Calculated properties

r²SCAN run on TaRhZn (#129) finished: ρ = 12.83 g/cc, E_compound − E_competing phases = 10 meV/atom, atomisation energy per atom = 5.43 eV atom⁻¹, total density of states (TDOS) at EF = 0.51 per eV per atom
r²SCAN+U run on RbAgFeF₆ (#62) finished: ρ = 4.15 g/cc, E_compound − E_competing phases = 26 meV/atom
r²SCAN run on AcZr₅Ga₃ (#57) finished: ρ = 7.31 g/cc, E_compound − E_competing phases = 59 meV/atom, atomisation energy per atom = 4.96 eV atom⁻¹, total density of states (TDOS) at EF = 0.86 per eV per atom
r²SCAN run on YMn₂Co (#63) finished: ρ = 6.14 g/cc, E_compound − E_competing phases = 75 meV/atom, atomisation energy per atom = 3.92 eV atom⁻¹, total density of states (TDOS) at EF = 0.76 per eV per atom